crystal, symmetry, functional, mean density of states in a window of roughly ±0.4 eV centred on EF [states/eV per atom]
ScAu₆Zn intermetallic, #8, DFT-HSE06, 0.353